First-principles data

Within r²SCAN, Mn2AgAu8 (C2/m) is found to have a rigidity modulus of 29.6 GPa, an elastic modulus (E) of 82.7 GPa, a Poisson's ratio of 0.40, a mass density of 15.8 g/cm³, a bulk modulus under hydrostatic loading of 135 GPa and a universal anisotropy of 0.71. SrSnB2S6 (R-3) was studied in HSE, where its calculated direct band gap equals 2.18 eV, its calculated band gap with SOC equals 2.01 eV and its calculated Eg^dir (with SOC) equals 2.17 eV. AgCoF3 (R-3c) was studied in r²SCAN+U shifted to the HSE06 gap, where its zero-frequency electronic refractive index equals 1.68, its high-frequency dielectric constant equals 2.81, its n at 589 nm equals 1.70, its long-wavelength birefringence equals 0.001, its Δn(589 nm) equals 0.001 and its Abbe coefficient equals 42. ordered ZnTe0.2Se0.8 (I-4m2) was studied in r²SCAN + spin-orbit coupling, where its VB split-off energy equals 0.53 eV, its spin splitting ΔEVB equals 0.00 meV and its conduction-band spin splitting equals 0.00 meV.